Computed values

Compound  Space group  Functional  Result
monoclinic K3ScU2Se6  C2/m, no. 12  r2SCAN+rVV10  mean Bader basin volume (K) 21.3 Å³; mean Bader basin volume (Sc) 11.5 Å³; mean Bader basin volume (U) 22.6 Å³; mean Bader basin volume (Se) 37.6 Å³
Sc5MgNi6  Immm  r²SCAN  mean Bader basin volume (Sc) 10.7 Å³; mean Bader basin volume (Mg) 5.9 Å³; mean Bader basin volume (Ni) 20.7 Å³
orthorhombic Mg8PdAu2  Immm, no. 71  r²SCAN  mean Bader basin volume (Mg) 7.4 Å³; mean Bader basin volume (Pd) 52.0 Å³; mean Bader basin volume (Au) 49.2 Å³
orthorhombic Ca6CuAg2  Immm, no. 71  r²SCAN  mean Bader basin volume (Ca) 21.0 Å³; mean Bader basin volume (Cu) 53.5 Å³; mean Bader basin volume (Ag) 47.9 Å³
orthorhombic Sr2SnGe2  Cmmm, no. 65  r²SCAN  mean Bader basin volume (Sr) 20.6 Å³; mean Bader basin volume (Sn) 42.3 Å³; mean Bader basin volume (Ge) 28.8 Å³
monoclinic Ba4AuI2Br  P2/m, no. 10  r2SCAN+rVV10  mean Bader basin volume (Ba) 31.6 Å³; mean Bader basin volume (Au) 50.8 Å³; mean Bader basin volume (I) 52.9 Å³; mean Bader basin volume (Br) 40.3 Å³
tetragonal Ag3Al4  I4mm, no. 107  r²SCAN  mean Bader basin volume (Ag) 19.2 Å³; mean Bader basin volume (Al) 14.3 Å³
tetragonal SmIr4B4  P4_2/n, no. 86  r²SCAN  mean Bader basin volume (Sm) 17.1 Å³; mean Bader basin volume (Ir) 17.5 Å³; mean Bader basin volume (B) 7.1 Å³
rhombohedral Sc3Co8Ga  R3m, no. 160  r²SCAN  mean Bader basin volume (Sc) 10.5 Å³; mean Bader basin volume (Co) 14.2 Å³; mean Bader basin volume (Ga) 15.7 Å³
monoclinic Ta7P4  C2/m, no. 12  r²SCAN  mean Bader basin volume (Ta) 14.6 Å³; mean Bader basin volume (P) 17.1 Å³
rock-salt YbSe  Fm-3m  r2SCAN+rVV10  mean Bader basin volume (Yb) 16.2 Å³; mean Bader basin volume (Se) 32.1 Å³
tetragonal NbRu2Zn  P4/mmm, no. 123  r²SCAN  mean Bader basin volume (Nb) 12.3 Å³; mean Bader basin volume (Ru) 17.2 Å³; mean Bader basin volume (Zn) 11.4 Å³
Sr2TiPt4Ge3  P-4m2  r²SCAN  mean Bader basin volume (Sr) 17.5 Å³; mean Bader basin volume (Ti) 11.6 Å³; mean Bader basin volume (Pt) 25.1 Å³; mean Bader basin volume (Ge) 16.8 Å³
orthorhombic chromium(II) chloride (CrCl2)  Pnnm, no. 58  r2SCAN+U  mean Bader basin volume (Cr) 12.2 Å³; mean Bader basin volume (Cl) 29.0 Å³
monoclinic Er2WO6  P2/c, no. 13  r²SCAN  mean Bader basin volume (Er) 12.2 Å³; mean Bader basin volume (W) 8.9 Å³; mean Bader basin volume (O) 12.6 Å³
cubic TiRhCuZn  F-43m, no. 216  r²SCAN  mean Bader basin volume (Ti) 9.6 Å³; mean Bader basin volume (Rh) 19.2 Å³; mean Bader basin volume (Cu) 13.7 Å³; mean Bader basin volume (Zn) 12.2 Å³